## ordered Hf₀.₅Zr₀.₅S₁.₅Se₀.₅ (#6)
rev-vdW-DF2 results
harmonic mean of the directional hole effective masses: 0.597 m_0

## ScSbSe₂Te (#160)
LDA results
harmonic mean of the directional hole effective masses: 0.521 m_0